Task: estimate the ωB97M-V//ωB97X-D3(BJ) result for the gas-phase proton-transfer reaction BCl(OCH₃)₂ + CH₃OH → B(OCH₃)₃ + HCl.
Answer: Eckart transmission coefficient for the highest-energy transition state at 100 °C 1.1, Eckart transmission coefficient for the highest-energy transition state at 200 °C 1, Eckart transmission coefficient for the highest-energy transition state at 300 °C 1 and Eckart transmission coefficient for the highest-energy transition state at 400 °C 1